Q: What does PBEsol give for Al3NiCo4 (space group Cmmm)?
A: The density of states within about 0.4 eV of the Fermi level is 0.811 states/eV per atom, the spin polarisation near the Fermi level is -18.72 %, the largest spin moment on one atom is 0.381 μB, the magnetocrystalline anisotropy (positive for an easy axis) is -0.013 meV/atom, the magnetocrystalline anisotropy per volume (positive for an easy axis) is -0.193 MJ/m³ and the orbital moment of the most magnetic element is 0.047 μB.

Q: What does LDA give for a (001)-oriented surface of InCaF6 (space group Fm-3m) (12.9 Å film) (remark: doubtful: it includes the strain energy of another functional's geometry)?
A: The surface energy is 0.42 J/m2.